Computed values

When a surface Ti atom (bonded to H and 5 N; 0.1 Å above the adsorbate-free surface's top heavy atom) beside reacted HI (split into I (on Ti) and H (on Ti)) on TiN(100) (clean surface) (surface coverage 0.86 nm⁻²) is calculated with r2SCAN on r2SCAN+rVV10 geometries (remark: other products may be lower), the ground-state QTAIM charge of Ti is 1.89 e and the Bader charge on core-ionised Ti, counting the hole's positive charge is 1.50 e.
When a Ti atom (bonded to 4 Cl, and to 2 F of the surface) of intact adsorbed TiCl4 on surface-fluorinated (-111)-oriented monoclinic HfO2 (fluorine areal density 18.3 nm⁻²) (surface coverage 0.76 nm⁻²) is calculated with r2SCAN on r2SCAN+rVV10 geometries (remark: the surface is metastable, as it has a lower form; partly dissociated, with a bond stretched by over 18%; a bond of the surface opens), the ground-state QTAIM charge of Ti is 2.10 e, the Bader charge on core-ionised Ti, counting the hole's positive charge is 1.88 e and the number of electrons gained by the adsorbate on core-hole formation from Bader analysis, which overestimates the charge transfer is 0.21.